Calculated properties

Copper in an interstitial position in zincblende indium phosphide (N_defect = 1e20 cm^-3, charge state +1, free-carrier scattering omitted) was studied in HSE06 (partly with r2SCAN force constants) + T-matrix and Boltzmann transport (remark: the same calculation in r2SCAN missed its lab check on dopants that give free carriers; the defect's scattering is probably a little low; rough, as it relaxed to another structure than r2SCAN's; that move may be an artifact of one k-point), where its LTC at 300 K with the defect modelled as massless and altering only the interatomic force constants equals 43.0 W/m-K. gaseous IrS2 (name: iridium disulfide) was studied in G0W0@ωB97X-D3(BJ)//ωB97X-D3(BJ) (remark: not checked against measurements; spin-contaminated), where its ionisation energy of occupied level 13, counted from the highest, degenerate levels grouped equals 13.6 eV, its ionisation energy of occupied level 14, counted from the highest, degenerate levels grouped equals 13.9 eV, its ionisation energy of occupied level 15, counted from the highest, degenerate levels grouped equals 21.5 eV and its ionisation energy of occupied level 16, counted from the highest, degenerate levels grouped equals 22.2 eV. Within LAK on r2SCAN geometries, a Ga atom (with a share of the trapped electrons; neighbours O at 1.85, 1.85 and 1.94 Å; nearest metal In at 2.70 Å; 1.68 Å from the defect) at an O vacancy with one H 2.5 Å away (charge -1; as H on metal; the missing O was bonded to 2 In, 1 Ga and 1 Zn; the metals nearest to the vacant site are In at 1.6 Å, Ga at 1.7 Å, Zn at 2.3 Å, In at 2.6 Å and In at 3.5 Å) in amorphous indium gallium zinc oxide with an atomic ratio of In:Ga:Zn = 2:3:1 (remark: such values missed their lab check; a learned potential made the glass; metals trap two of the electrons, and in HSE06 such forms are almost never as stable as charge +1) is found to have a nuclear quadrupole coupling constant C_Q of ⁷¹Ga of 14.0 MHz and an asymmetry η_Q of the quadrupole coupling tensor of 0.29. the aqueous conversion of [WO(C3H2O4)(OH)(H2O)2] (distorted octahedral, doublet, ligand bound by 2 carboxyl O) to [WO(C3H2O4)(OH)(H2O)] (trigonal bipyramidal, doublet, ligand bound by 2 carboxyl O) (balanced by liquid water; ligand, in any protonation state: malonate) was studied in PBE0-D3(BJ)/SMD//B3LYP-D4 with no outer waters (remark: not checked against measurements), where its Gibbs energy change under standard-state conditions at 25 °C equals 12.1 kJ/mol. Within HSE06, an As vacancy near the interface of Al2O3 on Ga-terminated GaAs(001) (1.7 Å into the GaAs from interface 1, the upper cation-terminated (001) face of GaAs against Al2O3, at a site bonded to 4 Ga, Fermi level at the VBM of GaAs, against grey As) (remark: one site in one model; the defect moves or rebonds away from this site; not checked against measurements) is found to have an E_f (q = -2) of 5.52 eV and an E_f (q = -3) of 6.12 eV. the product complex of the gas-phase abstraction Rh(Me-amd)(CO)2 + O → Rh(CH3NC(CH3)NCH2)(CO)2 + OH (triplet; Me-amd: N,N'-dimethylacetamidinate) was studied in r2SCAN-D4//ωB97X-D3(BJ) (remark: not checked against measurements), where its ΔH(298 K) relative to separated reactants equals -195.9 kJ/mol. one H atom on suspended 1H-WSe2 monolayer with a closest-spaced top–bottom pair of Se vacancies was studied in transition-state theory on rev-vdW-DF2 on r2SCAN+rVV10 geometries (remark: not checked against measurements; only between two bound sites, not for getting free; rough, by a factor of ten or more; no tunnelling), where its base-10 logarithm of the through-sheet barrier-crossing rate in s⁻¹ (from the landing position, 25 °C) equals 3.7 and its base-10 logarithm of the through-sheet barrier-crossing rate in s⁻¹ (from the landing position, 400 °C) equals 9.0. the reaction N2H4* → NH2NH* + H* on Rh(211) precovered with 5.6 Cl per nm² (1.07 nm² cell) was studied in optB88-vdW//rev-vdW-DF2 (remark: the same calculation in rev-vdW-DF2 missed its lab check on clean surfaces' barriers; the layer rearranges into a higher form than its reference, and a lower one may exist), where its E_a from the adsorbed reactant equals 1.17 eV, its reverse activation energy relative to the separately adsorbed products equals 0.86 eV and its TS energy shift, covered minus clean surface, gas-referenced equals 0.23 eV. the reaction Ni(iPr-dad)2(g) + 42/5 chd(g) → Ni(s) + 42/5 C6H6(g) + 6 C2H4(g) + 4 HCN(g) + 52/5 H2(g) (chd: 1,3-cyclohexadiene, iPr-dad: 1,4-diisopropyl-1,4-diazabutadiene) was studied in r2SCAN+rVV10//rev-vdW-DF2 (remark: this method missed its lab check, putting depositions too far uphill), where its reaction energy without zero-point or thermal corrections equals 11.08 eV, its Gibbs free energy of reaction at 200 °C and 1 bar partial pressure of each gas equals -4.83 eV, its Gibbs free energy of reaction at 300 °C and 1 bar partial pressure of each gas equals -7.53 eV and its Gibbs free energy of reaction at 400 °C and 1 bar partial pressure of each gas equals -10.25 eV. Within r2SCAN, Ta diffusion along the coincidence-site-lattice interface between Rh(111) and O-terminated α-quartz SiO2(0001) (surface cell ratio 13:4, misorientation 13.9°, ε1 = -1.5% and ε2 = -1.5% in SiO2) (remark: this method missed its lab check; an idealized interface; metastable, as the host can rebuild around the defect) is found to have a [-101] diffusion activation energy, migration plus any defect formation of 3.34 eV, a [1-21] diffusion activation energy, migration plus any defect formation of 3.34 eV, an activation energy in the easiest direction minus the bulk value of -0.37 eV and a Q_gb − Q_v + E_seg (minimum over directions, E_seg < 0 for segregation) of -2.75 eV. Within r2SCAN with semicore states, an O atom (bonded to 1 Ga and 2 Zn at 1.81 to 2.00 Å) in amorphous Ga-Zn oxide (Ga:Zn = 1:5) (defect-free, quenched sample 5) (remark: such values missed their lab check; a learned potential made the glass; the sign means little, as η is near 1) is found to have a ¹⁷O quadrupolar coupling constant C_Q of -3.89 MHz. A Cl atom (in Cl3Si; bonded to Si) of the adsorbed product of the step SiCl4 → SiCl3* + Cl* on clean Ru(0001) (surface coverage 0.99 nm⁻²) was studied in PBEsol ΔSCF on r2SCAN+rVV10 geometries (remark: its lab check passed, but had no case like this; the product may have lower forms), where its Cl 2p3/2 core-level binding energy relative to E_F (calibrated against one experimental peak) equals 199.10 eV. the aqueous oxidation of the Ge-Se bond of GeH2(OH)-SeGeH3 (a cluster model of GeSe) by Br2 (3 further explicit waters, etchant at 1 mol/L, multistep oxidation) was studied in ωB97M-V/SMD//B3LYP-D4 (remark: this method missed its lab check; no saddle was found, so a constrained structure stands in for it), where its electronic energy ΔE of the first TS (formation of the selenium-bromine bond) with the isolated reactants as zero equals -37.1 kJ/mol and its electronic energy of the second transition state relative to the separated reactants (Ge-O forms, Ge-Se breaks and Br-Br breaks) equals -57.8 kJ/mol. The recoil ejection of Cl from the surface of aminated monoclinic HfO2(001), with 3.8 bridging NH2 and 3.8 bridging OH per nm², then modified (added HCl: 5.7 per nm²) (kick along the outward normal to the Cl atom, which has no covalent bonds to the surface and lies 0.08 Å below the highest atom, 1.06 nm² cell at 0 K) was studied in RPBE on r2SCAN geometries (remark: not checked against measurements; it's an ion on the surface but leaves neutral, so this includes moving an electron), where its vertical dissociation energy for removing a neutral chlorine atom at fixed geometry equals 4.89 eV. A vacancy of O in wurtzite BeO (space group P63mc) (net spin 1 μB at charge -1 and 0 μB at charge -2) was studied in HSE06 (remark: one charge is never the lowest (negative U); such barriers missed their lab check, and real ones can be far lower), where its classical activation energy for electron capture at charge -1, from the CC diagram equals 0.17 eV and its Marcus activation energy for electron capture by the defect in charge state -1 equals 0.05 eV. the reaction Mo(CH2CHCH2)Cp(CO)2* + H* → Mo(CH2CHCH2)(CO)2* + CpH* on Mo(111) was studied in harmonic transition-state theory on optB88-vdW//rev-vdW-DF2 (remark: the same calculation in rev-vdW-DF2 missed its lab check on barriers; the path may rise further; the barrier may be far too high, as the path may not begin at the reactant's lowest pose; only an estimate, as no saddle converged), where its log10 of the forward rate coefficient in s⁻¹ per surface site at 200 °C, for unit coverages of the reactants equals -4.7, its log10 of the forward rate coefficient in s⁻¹ per surface site at 300 °C, for unit coverages of the reactants equals -1.6, its log10 of the forward rate coefficient in s⁻¹ per surface site at 400 °C, for unit coverages of the reactants equals 0.6 and its common logarithm of the rate constant of the back reaction in s⁻¹ per site, at 300 °C and unit coverages equals -3.7. An O atom (neighbours Ga at 1.76 Å (which has 4 O), Ga at 1.77 Å (4 O); 3.58 Å from the defect) at an O vacancy (charge +2; the missing O was bonded to 3 Ga and 1 Zn; nearest metals Ga at 2.4 Å, Ga at 2.4 Å, Ga at 2.5 Å, Zn at 2.7 Å and Zn at 3.0 Å) in amorphous GaZnO_x (Ga/Zn = 2/1) was studied in HSE06 ΔSCF on r2SCAN geometries (remark: not checked against measurements; a learned potential made the glass; includes a lasting rearrangement of the glass; without the cell's charged background, about 0.2 eV higher per unit of positive charge), where its core-electron binding energy shift ΔCEBE of O 1s from the O mean in the defect-free film equals -0.64 eV. Within DD-r2SCAN, a silver-on-zinc substitution in cubic zinc sulfide (total magnetic moment 2 μB for q = +1 and 1 μB for q = 0) (remark: from an extrapolated curve; such values missed their lab check) is found to have an E_rel (q = +1, from the q = 0 geometry) of 0.17 eV and a Huang–Rhys factor on the q = +1 potential energy surface, starting from the q = 0 structure of 8.1. Within B3LYP-D4/C-PCM, the first intermediate in the aqueous cleavage of the Si-O bond of SiF3-OZr(OH)3 (a cluster model of a silicate of Zr) by F⁻ (3 further explicit waters, etchant at 1 mol/L, associative path; at this point: adduct) is found to have a Si-O bond distance (bond to the leaving group) of 1.616 Å. Within LAK on r2SCAN geometries, an O atom (bonded to 1 In and 2 Ga; to 3 Ga without the defect; 2.30 Å from the defect) at an O vacancy (charge +2; the missing O was bonded to 3 In and 1 Ga; nearest metals In at 2.4 Å, In at 2.5 Å, In at 2.5 Å, Ga at 2.5 Å and Ga at 3.2 Å) in amorphous indium gallium zinc oxide with an atomic ratio of In:Ga:Zn = 1:4:1 (remark: such values missed their lab check; a learned potential made the glass; includes a lasting rearrangement of the glass) is found to have a ¹⁷O quadrupolar coupling constant C_Q of 5.64 MHz. Within HISS, H_i near the Al2O3/InAs(001) interface with In termination (0.1 Å into the amorphous Al2O3 from interface 2, the lower cation-terminated (001) face of InAs against Al2O3, bonded to 1 O at charge +1, bonded to 1 O at charge -1) (remark: one site in one model; one charge is only metastable; includes a wider rearrangement of the stack; the H stays a proton, with its electrons on the stack's own atoms; an unsure charge correction; the same calculation in HSE06 missed its lab check) is found to have a thermodynamic charge transition level ε(+1/-1) referenced to the InAs valence band maximum of 0.93 eV. Antimony in an interstitial position in cubic ruthenium monosilicide (space group #221) was studied in optB86b-vdW on r2SCAN geometries (remark: not checked against measurements; it pushes an atom of Si off its site), where its heat of solution of Sb from bulk antimony equals 8.49 eV. Within r2SCAN, vacancy-assisted molybdenum migration in hexagonal tantalum nitride (space group #189) (on the Ta sublattice, in a pair with one Ta vacancy) is found to have a net atomic charge of Mo from Bader analysis, lowest-energy state of 0.83 e, a magnetic moment of the molybdenum atom in the minimum-energy configuration of 0 Bohr magnetons, a relaxation volume Ω_rel of the lowest-energy state of -5.2 Å3 and a shortest Mo–N interatomic distance in the most stable configuration of 2.00 Å. a lone Nb ad-atom on Pt(100) was studied in r2SCAN+rVV10 (remark: this method missed its lab check on metal adatoms; one such structure, met by chance), where its ΔE_ads relative to the free atom, after incorporation into or rearrangement of the surface equals -9.017 eV. An O atom (neighbours Zn at 1.91 Å (which has 4 O), In at 2.07 Å (4 O), In at 2.20 Å (5 O); 2.87 Å from the defect) at an O vacancy (charge 0; the missing O was bonded to 3 In; nearest metals In at 1.8 Å, In at 1.9 Å, In at 2.3 Å, Ga at 3.2 Å and Zn at 3.6 Å) in low-density a-InGaZnO4 model with ρ = 4.75 g·cm⁻³ (1 eV broadening applied, energy calibrant: measured ZnO peak) was studied in r2SCAN with a full core hole (remark: such values missed their lab check; a learned potential made the glass), where its O K-edge absorption onset at a cross section of 0.25 Mb equals 530.50 eV, its centroid energy of the O K-edge absorption spectrum between 528 and 548 eV equals 538.31 eV, its O K-edge NEXAFS peak position (1st of 4) equals 531.4 eV, its O K-edge NEXAFS peak energy (2nd peak out of 4) equals 534.1 eV, its energy of the 3rd of 4 peaks in the O K-edge XAS spectrum equals 538.6 eV and its O K-edge XAS peak position (4th of 4 peaks) equals 543.2 eV. 5.8 HF/nm² adsorbed on fluorinated α-Al2O3(0001) with an initial bridging-F coverage of 15.3 nm⁻² (lateral cell area of 1.37 nm²) was studied in r2SCAN+rVV10 (remark: a rebuilt layer, which a real surface needn't reach), where its back bonds broken per computational cell equals 11. The band of the rock of CH3 bonded to C (mixed with the Hf-N stretch of N bonded to two C and Hf; rock of CH2 bonded to C and N; the lower in wavenumber of 2 such; one mode per cell) at the reacting site after the step Si-H* + Hf(NEt2)4 → Si-Hf(NEt2)3* + HNEt2 on H-terminated Si(100)-(2×1) (one H per dimer atom) (lateral cell size 1.2 nm²) was studied in PBEsol (remark: not checked against measurements; the product may have lower forms; rough, from few k-points), where its total in-plane IR intensity per cell (both components added) equals 35 km/mol. The band of the bend of OH bonded to Hf and Zr (the highest in wavenumber of 3 such; one mode per cell) at the reacting site after the step Zr-O-H* + HfCl4 → Zr-O-HfCl3* + HCl (earlier: ZrCl4 binds at O-H and loses Cl as HCl, then H2O replaces the grafted group's Cl with OH, releasing HCl (three times)) on α-cristobalite SiO2(101) surface with 4.9 single silanol groups per nm² (lateral cell size 1.6 nm²) was studied in rev-vdW-DF2 (remark: not checked against measurements; the product may have lower forms), where its absolute IR intensity A per cell (E-field perpendicular to the surface) equals 31 km/mol. Within ωB97X-D3(BJ), the transition state of the gas-phase oxidative addition Mo(EtCp)2 + CH4 → MoH(EtCp)2(CH3) (on the triplet surface) is found to have a magnitude of ν_imag of 883 1/cm, a Hirshfeld partial charge summed over the first reactant's atoms of 0.08 e and a spin density summed over the first reactant's atoms of 1.90. sphalerite-type AlN with Fe occupying 4.17% of the cation sublattice (stress-free, Al46Fe2N48 SQS supercell, one configuration) was studied in HSE06 on r2SCAN+rVV10 geometries (remark: not checked against measurements), where its energy relative to the wurtzite phase equals 49.9 meV per formula unit. Within HISS, a regular Si-Si bond with an added O atom near the Si4O5N2/Si(001) interface (at a depth of 0.1 Å in amorphous Si4O5N2 from interface 2) (remark: one site in one model; a lower state of another sort isn't counted; the defect moves or rebonds away from this site; not checked against measurements) is found to have a ΔE_pass (molecular O2 reference, E_F at Si midgap, negative if exothermic) of -3.63 eV and a passivation reaction energy (negative if exothermic) from H2O, releasing H2, Fermi level at mid-gap of Si of -0.87 eV. Within ωB97M-V//ωB97X-D3(BJ), the gas-phase dissociation VCpF⁻ → VCp + F⁻ (remark: not checked against measurements; a ground state's spin is unsure; the ion is at best metastable; a dipole-bound anion wouldn't show in this basis) is found to have a 0 K dissociation energy of 3.24 eV.